DFT results

Task: estimate the CCSD(T)//ωB97X-D3(BJ) result for Br atom loss from gaseous VBr3 to form VBr2 (remark: not checked against measurements; some of this molecule's thresholds have a large triples correction).
Answer: ΔE_diss(0 K) 2.85 eV

Task: estimate the r²SCAN result for a N interstitial defect (N_i) in HfZrO4 (HZO) in P-1, no. 2 (chemically ordered alloy) (remark: the spin is unsure; a lower state may be missing; the guest may have taken a host atom's site).
Answer: number of unpaired electrons in the -3 charge state 0.0

Task: estimate the RPBE result for diffusion of the Si self-interstitial along the coincidence interface of B20 CoSi(001) with Ta-terminated WC-type TaN(0001) (domain-matched at 8:21 surface unit cells, 0° twist, TaN carrying strains of -0.5% and -1.5%) (remark: the same calculation in r2SCAN missed its lab check; an idealized interface; a path might leave an antisite behind; not relaxed in its magnetic state; the defect's lowest form includes an antisite, and might come apart; the interface was relaxed in a higher electronic state).
Answer: migration barrier along the easiest direction, referenced to bulk 1.24 eV and migration barrier in the easiest direction minus the bulk's, plus the segregation energy -2.89 eV

Task: estimate the r²SCAN result for an O atom (of a hydroxyl; neighbours Ga at 1.96 Å (which has 5 O), Zn at 2.21 Å (5 O); H at 0.966 Å; 0.97 Å from the defect) at interstitial H (charge -1; as a hydroxyl; nearest metals Ga at 2.4 Å, Zn at 2.6 Å, In at 2.9 Å, Zn at 3.0 Å and Zn at 3.0 Å) in amorphous InGaZnO_x (In/Ga/Zn molar ratio 1/3/2) (remark: not checked against measurements; a learned potential made the glass; metals trap two of the electrons, and in HSE06 such forms are almost never as stable as charge +1; includes a lasting rearrangement of the glass; without the cell's charged background, about 0.2 eV higher per unit of positive charge; with the core hole its sign may differ).
Answer: initial-state O 1s core-level shift (CLS) from the mean O binding energy in the defect-free film -0.18 eV and change in the atom's initial-state O 1s binding energy on introducing the defect 0.00 eV